Calculated properties

Formula  System  Theory  Remark  Integrated IR intensity of a single line as high as the loss peak, per cell [km/mol]
α-cristobalite SiO2(101) with 4.9 single silanols per nm²  loss peak (mostly the O-H stretch of OH bonded to Si) in the infrared difference spectrum (after less before, reacting groups only, field normal to the surface, 20 cm-1 line width) of the step O-SiMe3* + SiCl4 → O-SiCl3* + SiMe3Cl (earlier: SiMe3(NMe2) binds at O-H and loses NMe2 as HNMe2), 1.6 nm² cell  r²SCAN+rVV10  not checked against measurements; the product may have lower forms  30
otherwise H-covered Si(110)  loss peak (mostly the Si-H stretch of SiH bonded to three Si) in the infrared difference spectrum (after less before, reacting groups only, field normal to the surface, 20 cm-1 line width) of the step SiH3* → SiH* + H2(g) (at two bonded surface atoms (Si-SiH3 and Si-H)), 1.3 nm² cell  r²SCAN+rVV10  not checked against measurements; the product may have lower forms  8.3
bare Ir(111)  loss peak (mostly the umbrella of CH3 bonded to C) in the infrared difference spectrum (after less before, reacting groups only, field normal to the surface, 20 cm-1 line width) of the step ZnEt* → Zn* + Et* (earlier: ZnEt2 dissociates at its bond to Et), 1.0 nm² cell  r²SCAN+rVV10  not checked against measurements; noisy force constants; the product may have lower forms  2.5
amorphous HfO$_{2}$ with 6.7 OH/nm²  loss peak (mostly the O-H stretch of OH bonded to two Hf) in the infrared difference spectrum (after less before, reacting groups only, field normal to the surface, 20 cm-1 line width) of the step O-H* + HfCl4 → O-HfCl3* + HCl, 1.2 nm² cell  r²SCAN+rVV10  not checked against measurements; one small patch, and a learned potential made the glass; the product may have lower forms  45